With DFT (PBEsol), we obtain for CaTiH₄ (R3̄m) (lattice parameters set to SrTiH₄ values) a density of states within about 0.2 eV of the Fermi level of 0.346 states/eV per atom, a shear modulus (Hill average) of 41.36 GPa, a Young's modulus (Hill average) of 97.64 GPa, an elastic constant C11 of 101.5 GPa, an elastic constant C12 of 32.03 GPa and an elastic constant C13 of 17.14 GPa. With r2SCAN-L, we obtain for Hf₄NbN₄ (I4/m) a density of states within about 0.2 eV of the Fermi level of 0.322 states/eV per atom. With HISS, we obtain for PtPd₂Zn₆ (C2/m) (ε_biax = -1.5% in the (001) plane) a density of states within about 0.2 eV of the Fermi level of 0.205 states/eV per atom, an energy relative to the unstrained cell of 2.881 meV/atom and a mean in-plane stress, positive in tension of -1.471 GPa. With HSE06 hybrid DFT, we obtain for RhPdAs (P4/nmm) a density of states within about 0.2 eV of the Fermi level of 0.127 states/eV per atom, a shear modulus (Hill average) of 49.01 GPa, a Young's modulus (Hill average) of 134.3 GPa, an elastic constant C11 of 230.8 GPa, an elastic constant C12 of 135.6 GPa and an elastic constant C13 of 127.2 GPa. With DFT (PBEsol), we obtain for Zn2InSb2 (I4/mmm) (+2.4% biaxial strain in the (110) plane, other dimensions held) a density of states within about 0.2 eV of the Fermi level of 0.336 states/eV per atom, an energy relative to the unstrained cell of 5.767 meV/atom and a mean in-plane stress, positive in tension of 1.517 GPa. Calculations on Rb₂Ga₂PbSn (P4mm) with HSE06 hybrid DFT (remark: doubtful) yield a density of states within about 0.2 eV of the Fermi level of 0.214 states/eV per atom. With vdW-DF-cx, we obtain for delafossite PdCoO2 (R-3m) (+2.4% shear strain between [1-100] and [0001]) a density of states within about 0.2 eV of the Fermi level of 0.214 states/eV per atom and a mean Fermi velocity of 4.094 10⁵ m/s. Calculations on PtSn₄ (Ccce) (+0.75% shear, axes [010] and [001]) with DFT (PBEsol) yield a density of states within about 0.2 eV of the Fermi level of 0.315 states/eV per atom, an energy relative to the unstrained cell of 0.092 meV/atom and a shear stress of 0.140 GPa. Calculations on In2PbC (P63/mmc) (on the lattice of In2SnC) with HSE06 hybrid DFT yield a density of states within about 0.2 eV of the Fermi level of 0.206 states/eV per atom. With DFT (PBEsol), we obtain for LiIn₂BiSe₂ (I4̄m2) a density of states within about 0.2 eV of the Fermi level of 0.115 states/eV per atom, a shear modulus (Hill average) of 13.17 GPa, a Young's modulus (Hill average) of 34.79 GPa, an elastic constant C11 of 63.21 GPa, an elastic constant C12 of 21.26 GPa and an elastic constant C13 of 26.82 GPa. Calculations on Hf3S4SeTe (P3m1) (+0.8% biaxial strain in the (0001) plane) with N12 yield a density of states within about 0.2 eV of the Fermi level of 0.214 states/eV per atom. With HSE06 hybrid DFT, we obtain for HfNb₂MoC₄ (C2/m) (-1.5% uniaxial deformation along [001]) a density of states within about 0.2 eV of the Fermi level of 0.313 states/eV per atom. Calculations on ZrTaFe₂Ir₂Ga₂ (P4̄m2) with r2SCAN meta-GGA yield a density of states within about 0.2 eV of the Fermi level of 0.281 states/eV per atom, a spin polarisation near the Fermi level of 75.84 % and a largest spin moment on one atom of 0.855 μB. With vdW-DF2, we obtain for Mo₃Ir₂Cu₃ (R32) a density of states within about 0.2 eV of the Fermi level of 0.712 states/eV per atom. With r2SCAN meta-GGA, we obtain for YS (yttrium monosulphide) (P6₃/mmc) (starting from the NiAs-type structure) a density of states within about 0.2 eV of the Fermi level of 0.493 states/eV per atom, a mean Fermi velocity of 5.099 10⁵ m/s and an energy relative to the rocksalt structure of 123.2 meV/atom. With HSE06 hybrid DFT, we obtain for CeTi₂B₂ (I4/mmm) a density of states within about 0.2 eV of the Fermi level of 0.827 states/eV per atom. With HSE06 hybrid DFT, we obtain for Pd2NiSi4 (R-3m) a density of states within about 0.2 eV of the Fermi level of 0.267 states/eV per atom. With HSE06 hybrid DFT, we obtain for Ba3Al2In4 (C2/m) (at 3 GPa) a density of states within about 0.2 eV of the Fermi level of 0.362 states/eV per atom. Calculations on TaC (tantalum(IV) carbide) (P6̄2m) (lattice parameters set to TaN values) with rev-vdW-DF2 yield a density of states within about 0.2 eV of the Fermi level of 0.664 states/eV per atom. With TM, we obtain for WTi₂O₆ (P3̄1m) a density of states within about 0.2 eV of the Fermi level of 0.423 states/eV per atom, a spin polarisation near the Fermi level of 65.81 % and a largest spin moment on one atom of 0.833 μB. Calculations on HfMoN₂ (P6̄m2) (at p = 4 GPa) with LAK yield a density of states within about 0.2 eV of the Fermi level of 0.347 states/eV per atom. Calculations on VAu₃ (Pm3̄m) (lattice parameters set to VPt₃ values) with r2SCAN meta-GGA yield a density of states within about 0.2 eV of the Fermi level of 0.654 states/eV per atom, a mean Fermi velocity of 3.331 10⁵ m/s, a spin polarisation near the Fermi level of 32.37 % and a largest spin moment on one atom of 2.769 μB. With N12, we obtain for Y₃CoAl₃Si₂ (P6̄2m) (+1.5% shear, axes [0001] and [11̄00]) a density of states within about 0.2 eV of the Fermi level of 0.284 states/eV per atom, an energy relative to the unstrained cell of 1.536 meV/atom and a shear stress of 1.818 GPa. Calculations on YLu₂Au₃ (P4/mmm) with WC yield a density of states within about 0.2 eV of the Fermi level of 0.512 states/eV per atom.